DFT results

At the r²SCAN+rVV10 level, the etch step (*O)2Si(OH)2 + H2O(g) + NH3(g) → (*O)Si(OH)3 + *OH + NH3(g) (H2O breaking the Si-O back bond, with NH3 as the proton's relay; once the site has reacted with 1 H2O) on hydroxylated (101) face of α-cristobalite (SiO2) bearing 4.9 Q³ silanols per nm² (simulation box with 1.63 nm² in-plane area) shows an interatomic distance between the newly bonded Si and O atoms in the product of 1.64 Å and an interatomic distance between the newly bonded O and H atoms in the product of 0.96 Å.